Computed values

Task: estimate the PET-OMat-S (machine-learned potential) result for MgTiAgTl (space group F-43m).
Answer: shear modulus (Hill average) 23.76 GPa, Young's modulus (Hill average) 64.12 GPa, elastic constant C11 83.89 GPa, elastic constant C12 64.56 GPa, elastic constant C44 42.68 GPa and Poisson's ratio (Hill average) 0.349